Calculated properties

| formula | space group | method | remark | result |
|---|---|---|---|---|
| Al$_6$PAs$_4$Sb | P3m1 | PBEsol | - | lowest optical phonon frequency at Γ (imaginary shown as negative) 37.86 1/cm; average lattice thermal conductivity at room temperature 26.73 W/m-K; κ$_L$ perpendicular to c at room temperature 32.46 W/m-K; average κ$_L$ at room temperature (isotopically pure) 26.88 W/m-K |
| SrCuSF | P4/nmm | PET-OMAD-S (machine-learned potential) | without LO-TO splitting | highest optical phonon frequency at Γ 321 1/cm |
| ordered FrRb<sub>0.5</sub>K<sub>1.5</sub>H<sub>3</sub> | Cm, No. 8 | r2SCAN | - | volumetric mass density 3.345 g/cm3; average nearest-neighbor distance 2.936 angstrom; unit-cell parameter a 22.20 angstrom; b lattice parameter 4.230 angstrom; cell length c 7.335 angstrom; lattice angle β of the conventional cell 109.3 degrees |
| Hf$_2$SnSSe$_5$ | P3m1 | vdW-DF2 | - | K$_0$ 28 GPa |